DFT results

[harmonic transition-state theory on optB88-vdW//rev-vdW-DF2] formation of Mo(NH3)* and C6H6* from Mo(C6H6)(NH3)* on the Mo/N-terminated (001) facet of β-phase Mo2N (remark: the same calculation in rev-vdW-DF2 missed its lab check on barriers; close to its periodic image, so may depend on the cell's size): 200 °C forward rate constant, log10(k/s⁻¹) = 5.9, 300 °C forward rate constant, log10(k/s⁻¹) = 7.3, 400 °C forward rate constant, log10(k/s⁻¹) = 8.2
[harmonic transition-state theory on optB88-vdW//rev-vdW-DF2] reaction CH2N* → HCN* + H* on Si-terminated ZrSi2(021) (axes c < a < b) (remark: the same calculation in rev-vdW-DF2 missed its lab check on barriers): 200 °C forward rate constant, log10(k/s⁻¹) = 1.6, 300 °C forward rate constant, log10(k/s⁻¹) = 3.6, 400 °C forward rate constant, log10(k/s⁻¹) = 5.0, lg(k_rev/s⁻¹) at 300 °C, site-normalised, unit coverages = 4.5
[harmonic transition-state theory on RPBE//rev-vdW-DF2] breakup of surface-bound SiCl2OC(CH3)(CHC(CH3)(O)) into surface-bound acac and SiCl2 fragments on the PtSi(011) slab terminated by silicon (bulk cell edges b < a < c), acac: acetylacetonate (remark: the barrier may be far too high, as the path may not begin at the reactant's lowest pose): 200 °C forward rate constant, log10(k/s⁻¹) = -2.6, 300 °C forward rate constant, log10(k/s⁻¹) = 0.4, 400 °C forward rate constant, log10(k/s⁻¹) = 2.5, lg(k_rev/s⁻¹) at 300 °C, site-normalised, unit coverages = 4.3
[harmonic transition-state theory on RPBE//rev-vdW-DF2] reaction AlH(acac)* → AlH* + acac* on Al-terminated RuAl(100), acac: acetylacetonate (remark: an earlier saddle may be higher; the saddle is mainly another motion than the bond's breaking): 200 °C forward rate constant, log10(k/s⁻¹) = 1.6, 300 °C forward rate constant, log10(k/s⁻¹) = 3.9, 400 °C forward rate constant, log10(k/s⁻¹) = 5.5, lg(k_rev/s⁻¹) at 300 °C, site-normalised, unit coverages = 11.3
[harmonic transition-state theory on rev-vdW-DF2] reaction CHCHCHCHCCHC* + O* → CHCCHCHCCHC* + OH* on the Ru(10-11) surface (remark: this method missed its lab check on barriers): lg(k_f/s⁻¹) at 200 °C, site-normalised, unit coverages = -0.2, lg(k_f/s⁻¹) at 300 °C, site-normalised, unit coverages = 2.2, lg(k_f/s⁻¹) at 400 °C, site-normalised, unit coverages = 3.8, lg(k_rev/s⁻¹) at 300 °C, site-normalised, unit coverages = 2.8
[harmonic transition-state theory on RPBE//rev-vdW-DF2] the reaction Zn(C2H5)(acac)* → Zn(C2H5)* + acac* on Rh(111), acac: acetylacetonate (remark: the reactant is unbound in this method, so this means little): 200 °C forward rate constant, log10(k/s⁻¹) = 12.7, 300 °C forward rate constant, log10(k/s⁻¹) = 12.7, 400 °C forward rate constant, log10(k/s⁻¹) = 12.8
[harmonic transition-state theory on r²SCAN+rVV10//rev-vdW-DF2] reaction Ta((CH3)3CN)(N(CH3)2)(NH2)* → Ta((CH3)3CN)(N(CH3)2)* + NH2* on N-terminated ε-TaN(10-11) (remark: the same calculation in rev-vdW-DF2 missed its lab check on barriers): 200 °C forward rate constant, log10(k/s⁻¹) = 2.2, 300 °C forward rate constant, log10(k/s⁻¹) = 4.1, 400 °C forward rate constant, log10(k/s⁻¹) = 5.5, lg(k_rev/s⁻¹) at 300 °C, site-normalised, unit coverages = 2.4
[harmonic transition-state theory on rev-vdW-DF2] CCHN(a) → CHC(a) + N(a) on NiAl(110)-Al/Ni (remark: this method missed its lab check on barriers): 200 °C forward rate constant, log10(k/s⁻¹) = 0.1, 300 °C forward rate constant, log10(k/s⁻¹) = 2.5, 400 °C forward rate constant, log10(k/s⁻¹) = 4.2, lg(k_rev/s⁻¹) at 300 °C, site-normalised, unit coverages = 0.9